First-principles data

1. isolated neutral Ag–Au diatomic system, lowest electronic state identified: scalar-relativistic r2SCAN energy separation of the two lowest-lying electronic configurations found at an internuclear distance of 1.3 Å 0.57 eV
2. isolated neutral Ar–Hf diatomic system, lowest electronic state identified: scalar-relativistic r2SCAN energy separation of the two lowest-lying electronic configurations found at an internuclear distance of 2.4 Å 0.02 eV, energy separation of the two lowest-lying electronic configurations found at an internuclear distance of 2.6 Å 0.03 eV, energy separation of the two lowest-lying electronic configurations found at an internuclear distance of 2.8 Å 0.05 eV, energy separation of the two lowest-lying electronic configurations found at an internuclear distance of 3 Å 0.03 eV, energy separation of the two lowest-lying electronic configurations found at an internuclear distance of 3.25 Å 0.01 eV, energy separation of the two lowest-lying electronic configurations found at an internuclear distance of 3.5 Å 0.01 eV
3. isolated neutral B–Mg diatomic system, lowest electronic state identified: scalar-relativistic r2SCAN energy separation of the two lowest-lying electronic configurations found at an internuclear distance of 1.2 Å 0.88 eV, energy separation of the two lowest-lying electronic configurations found at an internuclear distance of 1.8 Å 0.39 eV, energy separation of the two lowest-lying electronic configurations found at an internuclear distance of 2 Å 0.10 eV, energy separation of the two lowest-lying electronic configurations found at an internuclear distance of 2.2 Å 0.48 eV
4. isolated neutral O–Zr diatomic system, lowest electronic state identified: scalar-relativistic r2SCAN energy separation of the two lowest-lying electronic configurations found at an internuclear distance of 0.3 Å 0.39 eV, energy separation of the two lowest-lying electronic configurations found at an internuclear distance of 0.35 Å 0.05 eV, energy separation of the two lowest-lying electronic configurations found at an internuclear distance of 0.4 Å 0.20 eV, energy separation of the two lowest-lying electronic configurations found at an internuclear distance of 0.45 Å 0.40 eV, energy separation of the two lowest-lying electronic configurations found at an internuclear distance of 0.5 Å 0.45 eV, energy separation of the two lowest-lying electronic configurations found at an internuclear distance of 0.6 Å 0.04 eV
5. isolated neutral Ru–Ir diatomic system, lowest electronic state identified: scalar-relativistic r2SCAN energy separation of the two lowest-lying electronic configurations found at an internuclear distance of 1.8 Å 0.08 eV, energy separation of the two lowest-lying electronic configurations found at an internuclear distance of 2 Å 0.30 eV
6. isolated neutral Sr–Pb diatomic system, lowest electronic state identified: scalar-relativistic r2SCAN energy separation of the two lowest-lying electronic configurations found at an internuclear distance of 0.35 Å 0.09 eV, energy separation of the two lowest-lying electronic configurations found at an internuclear distance of 0.5 Å 0.48 eV, energy separation of the two lowest-lying electronic configurations found at an internuclear distance of 0.6 Å 0.72 eV, energy separation of the two lowest-lying electronic configurations found at an internuclear distance of 0.7 Å 0.23 eV, energy separation of the two lowest-lying electronic configurations found at an internuclear distance of 0.8 Å 0.87 eV, energy separation of the two lowest-lying electronic configurations found at an internuclear distance of 1.4 Å 0.97 eV
7. an isolated pair of neutral Al and Cd atoms, lowest electronic state found: scalar-relativistic r2SCAN energy separation of the two lowest-lying electronic configurations found at an internuclear distance of 1.4 Å 0.29 eV, energy separation of the two lowest-lying electronic configurations found at an internuclear distance of 1.5 Å 0.10 eV, energy separation of the two lowest-lying electronic configurations found at an internuclear distance of 1.6 Å 0.07 eV, energy separation of the two lowest-lying electronic configurations found at an internuclear distance of 1.8 Å 0.41 eV, energy separation of the two lowest-lying electronic configurations found at an internuclear distance of 2 Å 0.74 eV, energy separation of the two lowest-lying electronic configurations found at an internuclear distance of 2.4 Å 0.83 eV
8. an isolated pair of neutral V and Fe atoms, lowest electronic state found: scalar-relativistic r2SCAN energy separation of the two lowest-lying electronic configurations found at an internuclear distance of 0.2 Å 0.75 eV, energy separation of the two lowest-lying electronic configurations found at an internuclear distance of 0.4 Å 0.04 eV, energy separation of the two lowest-lying electronic configurations found at an internuclear distance of 0.45 Å 0.32 eV, energy separation of the two lowest-lying electronic configurations found at an internuclear distance of 0.5 Å 0.81 eV, energy separation of the two lowest-lying electronic configurations found at an internuclear distance of 0.6 Å 0.96 eV, energy separation of the two lowest-lying electronic configurations found at an internuclear distance of 0.7 Å 0.54 eV
9. isolated neutral Al–Cs diatomic system, lowest electronic state identified: scalar-relativistic r2SCAN energy separation of the two lowest-lying electronic configurations found at an internuclear distance of 2.6 Å 0.85 eV, energy separation of the two lowest-lying electronic configurations found at an internuclear distance of 2.8 Å 0.50 eV
10. isolated neutral Zn–Te diatomic system, lowest electronic state identified: scalar-relativistic r2SCAN energy separation of the two lowest-lying electronic configurations found at an internuclear distance of 2.4 Å 0.13 eV
11. an isolated pair of neutral S and Hg atoms, lowest electronic state found: scalar-relativistic r2SCAN energy separation of the two lowest-lying electronic configurations found at an internuclear distance of 0.3 Å 0.64 eV, energy separation of the two lowest-lying electronic configurations found at an internuclear distance of 0.35 Å 0.41 eV, energy separation of the two lowest-lying electronic configurations found at an internuclear distance of 0.4 Å 0.30 eV, energy separation of the two lowest-lying electronic configurations found at an internuclear distance of 0.45 Å 0.40 eV, energy separation of the two lowest-lying electronic configurations found at an internuclear distance of 0.5 Å 0.41 eV, energy separation of the two lowest-lying electronic configurations found at an internuclear distance of 0.6 Å 0.48 eV
12. an isolated pair of neutral Ga and Ag atoms, lowest electronic state found: scalar-relativistic r2SCAN energy separation of the two lowest-lying electronic configurations found at an internuclear distance of 0.45 Å 0.70 eV, energy separation of the two lowest-lying electronic configurations found at an internuclear distance of 0.6 Å 1 eV, energy separation of the two lowest-lying electronic configurations found at an internuclear distance of 0.9 Å 0.84 eV, energy separation of the two lowest-lying electronic configurations found at an internuclear distance of 1 Å 0.83 eV, energy separation of the two lowest-lying electronic configurations found at an internuclear distance of 1.1 Å 0.12 eV, energy separation of the two lowest-lying electronic configurations found at an internuclear distance of 1.2 Å 0.58 eV
13. isolated neutral Mg–Pt diatomic system, lowest electronic state identified: scalar-relativistic r2SCAN energy separation of the two lowest-lying electronic configurations found at an internuclear distance of 0.25 Å 0.97 eV, energy separation of the two lowest-lying electronic configurations found at an internuclear distance of 0.3 Å 0.02 eV, energy separation of the two lowest-lying electronic configurations found at an internuclear distance of 0.35 Å 0.98 eV, energy separation of the two lowest-lying electronic configurations found at an internuclear distance of 0.4 Å 0.47 eV, energy separation of the two lowest-lying electronic configurations found at an internuclear distance of 0.45 Å 0.32 eV, energy separation of the two lowest-lying electronic configurations found at an internuclear distance of 0.5 Å 0.25 eV
14. isolated neutral He–Pb diatomic system, lowest electronic state identified: scalar-relativistic r2SCAN energy separation of the two lowest-lying electronic configurations found at an internuclear distance of 2.4 Å 0.59 eV, energy separation of the two lowest-lying electronic configurations found at an internuclear distance of 2.6 Å 0.39 eV
15. isolated neutral He–Mn diatomic system, lowest electronic state identified: scalar-relativistic r2SCAN energy separation of the two lowest-lying electronic configurations found at an internuclear distance of 0.05 Å 0.24 eV, energy separation of the two lowest-lying electronic configurations found at an internuclear distance of 0.07 Å 0.02 eV, energy separation of the two lowest-lying electronic configurations found at an internuclear distance of 0.1 Å 0.94 eV, energy separation of the two lowest-lying electronic configurations found at an internuclear distance of 0.25 Å 0.81 eV, energy separation of the two lowest-lying electronic configurations found at an internuclear distance of 0.3 Å 0.57 eV, energy separation of the two lowest-lying electronic configurations found at an internuclear distance of 0.35 Å 0.04 eV
16. isolated neutral Si–Tc diatomic system, lowest electronic state identified: scalar-relativistic r2SCAN energy separation of the two lowest-lying electronic configurations found at an internuclear distance of 0.2 Å 0.49 eV, energy separation of the two lowest-lying electronic configurations found at an internuclear distance of 0.25 Å 0.61 eV, energy separation of the two lowest-lying electronic configurations found at an internuclear distance of 0.3 Å 0.63 eV, energy separation of the two lowest-lying electronic configurations found at an internuclear distance of 0.35 Å 0.59 eV, energy separation of the two lowest-lying electronic configurations found at an internuclear distance of 0.4 Å 0.52 eV, energy separation of the two lowest-lying electronic configurations found at an internuclear distance of 0.6 Å 0.47 eV
17. isolated neutral F–Al diatomic system, lowest electronic state identified: scalar-relativistic r2SCAN energy separation of the two lowest-lying electronic configurations found at an internuclear distance of 0.1 Å 0.33 eV, energy separation of the two lowest-lying electronic configurations found at an internuclear distance of 0.8 Å 0.67 eV
18. isolated neutral V–Xe diatomic system, lowest electronic state identified: scalar-relativistic r2SCAN energy separation of the two lowest-lying electronic configurations found at an internuclear distance of 0.35 Å 0.42 eV, energy separation of the two lowest-lying electronic configurations found at an internuclear distance of 0.7 Å 0.15 eV, energy separation of the two lowest-lying electronic configurations found at an internuclear distance of 1 Å 0.71 eV, energy separation of the two lowest-lying electronic configurations found at an internuclear distance of 1.1 Å 0.63 eV, energy separation of the two lowest-lying electronic configurations found at an internuclear distance of 1.2 Å 0.27 eV, energy separation of the two lowest-lying electronic configurations found at an internuclear distance of 1.4 Å 0.88 eV
19. isolated neutral Ni–Lu diatomic system, lowest electronic state identified: scalar-relativistic r2SCAN energy separation of the two lowest-lying electronic configurations found at an internuclear distance of 1.1 Å 0.55 eV, energy separation of the two lowest-lying electronic configurations found at an internuclear distance of 1.2 Å 0.34 eV, energy separation of the two lowest-lying electronic configurations found at an internuclear distance of 1.3 Å 0.13 eV, energy separation of the two lowest-lying electronic configurations found at an internuclear distance of 1.4 Å 0.07 eV, energy separation of the two lowest-lying electronic configurations found at an internuclear distance of 1.5 Å 0.27 eV, energy separation of the two lowest-lying electronic configurations found at an internuclear distance of 1.6 Å 0.45 eV
20. isolated neutral Mo–Hf diatomic system, lowest electronic state identified: scalar-relativistic r2SCAN energy separation of the two lowest-lying electronic configurations found at an internuclear distance of 0.35 Å 0.01 eV, energy separation of the two lowest-lying electronic configurations found at an internuclear distance of 0.4 Å 0.34 eV, energy separation of the two lowest-lying electronic configurations found at an internuclear distance of 1.5 Å 0.65 eV, energy separation of the two lowest-lying electronic configurations found at an internuclear distance of 1.6 Å 0.06 eV, energy separation of the two lowest-lying electronic configurations found at an internuclear distance of 1.8 Å 0.33 eV, energy separation of the two lowest-lying electronic configurations found at an internuclear distance of 2 Å 0.56 eV
21. isolated neutral P–In diatomic system, lowest electronic state identified: scalar-relativistic r2SCAN energy separation of the two lowest-lying electronic configurations found at an internuclear distance of 2 Å 0.22 eV, energy separation of the two lowest-lying electronic configurations found at an internuclear distance of 2.2 Å 0.60 eV
22. isolated neutral He–Os diatomic system, lowest electronic state identified: scalar-relativistic r2SCAN energy separation of the two lowest-lying electronic configurations found at an internuclear distance of 2.4 Å 0.15 eV, energy separation of the two lowest-lying electronic configurations found at an internuclear distance of 2.6 Å 0.18 eV, energy separation of the two lowest-lying electronic configurations found at an internuclear distance of 2.8 Å 0.06 eV, energy separation of the two lowest-lying electronic configurations found at an internuclear distance of 3 Å 0.04 eV
23. isolated neutral Si–Mo diatomic system, lowest electronic state identified: scalar-relativistic r2SCAN energy separation of the two lowest-lying electronic configurations found at an internuclear distance of 0.2 Å 0.16 eV, energy separation of the two lowest-lying electronic configurations found at an internuclear distance of 0.25 Å 0.19 eV, energy separation of the two lowest-lying electronic configurations found at an internuclear distance of 0.3 Å 0.16 eV, energy separation of the two lowest-lying electronic configurations found at an internuclear distance of 0.35 Å 0.05 eV, energy separation of the two lowest-lying electronic configurations found at an internuclear distance of 0.4 Å 0.08 eV, energy separation of the two lowest-lying electronic configurations found at an internuclear distance of 1 Å 0.62 eV
24. isolated neutral Cu–Lu diatomic system, lowest electronic state identified: scalar-relativistic r2SCAN energy separation of the two lowest-lying electronic configurations found at an internuclear distance of 1.6 Å 0.13 eV, energy separation of the two lowest-lying electronic configurations found at an internuclear distance of 1.8 Å 0.03 eV, energy separation of the two lowest-lying electronic configurations found at an internuclear distance of 2 Å 0.27 eV, energy separation of the two lowest-lying electronic configurations found at an internuclear distance of 2.2 Å 0.53 eV
25. isolated neutral Na–Bi diatomic system, lowest electronic state identified: scalar-relativistic r2SCAN energy separation of the two lowest-lying electronic configurations found at an internuclear distance of 0.25 Å 0.41 eV, energy separation of the two lowest-lying electronic configurations found at an internuclear distance of 0.8 Å 0.73 eV, energy separation of the two lowest-lying electronic configurations found at an internuclear distance of 1 Å 0.77 eV, energy separation of the two lowest-lying electronic configurations found at an internuclear distance of 1.1 Å 0.50 eV, energy separation of the two lowest-lying electronic configurations found at an internuclear distance of 1.2 Å 0.35 eV, energy separation of the two lowest-lying electronic configurations found at an internuclear distance of 1.3 Å 0.26 eV
26. an isolated pair of neutral H and Li atoms, lowest electronic state found: scalar-relativistic r2SCAN energy separation of the two lowest-lying electronic configurations found at an internuclear distance of 0.2 Å 0.83 eV, energy separation of the two lowest-lying electronic configurations found at an internuclear distance of 0.25 Å 0.49 eV, energy separation of the two lowest-lying electronic configurations found at an internuclear distance of 0.45 Å 0.29 eV, energy separation of the two lowest-lying electronic configurations found at an internuclear distance of 0.5 Å 0.68 eV
27. isolated neutral Rb–Te diatomic system, lowest electronic state identified: scalar-relativistic r2SCAN energy separation of the two lowest-lying electronic configurations found at an internuclear distance of 1.1 Å 0.81 eV, energy separation of the two lowest-lying electronic configurations found at an internuclear distance of 1.2 Å 0.25 eV, energy separation of the two lowest-lying electronic configurations found at an internuclear distance of 1.3 Å 0.29 eV, energy separation of the two lowest-lying electronic configurations found at an internuclear distance of 1.4 Å 0.75 eV, energy separation of the two lowest-lying electronic configurations found at an internuclear distance of 2.6 Å 0.46 eV
28. isolated neutral Zr–Sn diatomic system, lowest electronic state identified: scalar-relativistic r2SCAN energy separation of the two lowest-lying electronic configurations found at an internuclear distance of 1.4 Å 0.10 eV, energy separation of the two lowest-lying electronic configurations found at an internuclear distance of 1.5 Å 0.42 eV, energy separation of the two lowest-lying electronic configurations found at an internuclear distance of 1.6 Å 0.82 eV, energy separation of the two lowest-lying electronic configurations found at an internuclear distance of 1.8 Å 0.41 eV, energy separation of the two lowest-lying electronic configurations found at an internuclear distance of 2 Å 0.22 eV, energy separation of the two lowest-lying electronic configurations found at an internuclear distance of 2.2 Å 0.21 eV
29. an isolated pair of neutral He and O atoms, lowest electronic state found: scalar-relativistic r2SCAN energy separation of the two lowest-lying electronic configurations found at an internuclear distance of 2.4 Å 0.06 eV
30. isolated neutral Cu–Ir diatomic system, lowest electronic state identified: scalar-relativistic r2SCAN energy separation of the two lowest-lying electronic configurations found at an internuclear distance of 2 Å 0.13 eV, energy separation of the two lowest-lying electronic configurations found at an internuclear distance of 2.2 Å 0.09 eV
31. isolated neutral Mn–Hg diatomic system, lowest electronic state identified: scalar-relativistic r2SCAN energy separation of the two lowest-lying electronic configurations found at an internuclear distance of 0.3 Å 0.03 eV, energy separation of the two lowest-lying electronic configurations found at an internuclear distance of 0.6 Å 0.02 eV, energy separation of the two lowest-lying electronic configurations found at an internuclear distance of 0.7 Å 0.07 eV, energy separation of the two lowest-lying electronic configurations found at an internuclear distance of 0.8 Å 0.02 eV, energy separation of the two lowest-lying electronic configurations found at an internuclear distance of 0.9 Å 0.11 eV, energy separation of the two lowest-lying electronic configurations found at an internuclear distance of 1 Å 0.42 eV
32. isolated neutral Ru–Rh diatomic system, lowest electronic state identified: scalar-relativistic r2SCAN energy separation of the two lowest-lying electronic configurations found at an internuclear distance of 0.3 Å 0.16 eV, energy separation of the two lowest-lying electronic configurations found at an internuclear distance of 0.35 Å 0.30 eV, energy separation of the two lowest-lying electronic configurations found at an internuclear distance of 0.4 Å 0.48 eV, energy separation of the two lowest-lying electronic configurations found at an internuclear distance of 0.45 Å 0.73 eV, energy separation of the two lowest-lying electronic configurations found at an internuclear distance of 0.5 Å 0.67 eV, energy separation of the two lowest-lying electronic configurations found at an internuclear distance of 0.6 Å 0.02 eV